Calculated properties

Within DFT (PBEsol), Li7TaO6 (No. 146) (+1.5% biaxial strain parallel to (0001)) (remark: doubtful: the differences between the cells may be largely numerical noise or rounding) is found to have a hole mass (harmonic mean over directions) of 1.166 m_e.
Zn3Hg3S3TeSe2 (P31m) was studied in DFT (PBEsol) (remark: doubtful: the gap is so narrow that the bands may be inverted), where its hole mass (harmonic mean over directions) equals 0.084 m_e.